{"compound": "Mo3S3Se2Te", "space_group": "Cm", "system": "+1.5% biaxial strain in the (001) plane", "method": "rVV10", "remark": "without LO-TO splitting", "ω_max(Γ) [cm-1]": 392}
{"compound": "Ba4BiTe2I", "space_group": "I4/mmm", "method": "PET-OMAD-S (machine-learned potential)", "G_H [GPa]": 13.56, "Young's modulus (Voigt–Reuss–Hill average) [GPa]": 34.67, "C11 [GPa]": 67.30, "C12 [GPa]": 8.00, "C13 [GPa]": 7.60, "C33 [GPa]": 54.97}
{"compound": "ordered Sn0.5Ge0.4Si0.1", "space_group": "Imm2, #44", "system": "+1.5% shear, axes [001] and [100]", "method": "PET-MAD-S 1.6 (machine-learned potential)", "remark": "without LO-TO splitting", "ω_max(Γ) [cm-1]": 336}
{"compound": "CoNiCuAl2", "space_group": "P3m1", "method": "r²SCAN-L", "density of states N(E) averaged over approximately E_F ± 0.2 eV [states/eV per atom]": 0.572}
{"compound": "Fr2MoCuI6", "space_group": "Fm-3m", "system": "at 0.5 GPa", "method": "DFT (PBEsol)", "remark": "not the ground state; without LO-TO splitting", "ω_max(Γ) [cm-1]": 171}
{"compound": "Hf2Ir", "space_group": "I4/mcm, #140", "method": "GAM", "remark": "without LO-TO splitting", "ω_max(Γ) [cm-1]": 189}
{"compound": "HgHfN2", "space_group": "R-3m", "method": "PET-OMat-S (machine-learned potential)", "G_H [GPa]": 41.12, "Young's modulus (Voigt–Reuss–Hill average) [GPa]": 113.0, "C11 [GPa]": 243.7, "C12 [GPa]": 72.27, "C13 [GPa]": 80.03, "C33 [GPa]": 437.4}
{"compound": "ScBrCl2", "space_group": "P1", "method": "DFT-LDA", "average volume per atom [Å³/atom]": 25.1}